Calculated properties

compound & case & theory & remark & log10(sr) at 300 °C, with sr the reactive sticking coefficient without blocking by the layer \\
\hline
elementary step HCHO* ⟶ CH2* + O* on a Ru(0001) surface precovered with 4-isopropyltoluene at 0.6 nm⁻² & 1.59 nm² cell, cymene: p-cymene & harmonic transition-state theory on RPBE//rev-vdW-DF2 & any barrier to entering the layer is left out & -7.2 \\